Simulation summary

r²SCAN run on GdIr4Zn (P-6m2) finished: largest atom-resolved magnetic moment = 7.04 μB, magnetization = 0.78 T, magnitude of the spin polarization at the Fermi level = 5 %, min(E_non-FM) − E_FM = 5 meV per magnetic atom
GGA-PBE run on AlNbO4 (P6422) finished: volume per atom = 19.7 Å^3/atom